Calculated properties

r2SCAN+rVV10 predicts that a freestanding WSe2 monolayer with adsorbed W(CO)6 (undissociated, 0.66 molecules/nm²) has a shortest non-bonded adsorbate O to surface Se distance of 3.44 Å.